Simulation summary

Formula; System; Theory; Remark; Dy incorporation energy per Dy (bixbyite Dy2O3 in, monoclinic HfO2 out) [eV per Dy]
unsupported 6-cation-layer (100) slab cleaved from ferroelectric o-Hf0.5Zr0.5O2 (Pca21); polar axis c, Hf and Zr in alternate planes, 1×2 cell, bare, doped with 2 Dy for Hf and 1 O vacancy per 51 Å² cell, dopants in the middle layers; r2SCAN+rVV10; "not checked against measurements; the doped film is only metastable; includes a rearrangement of a face"; 0.595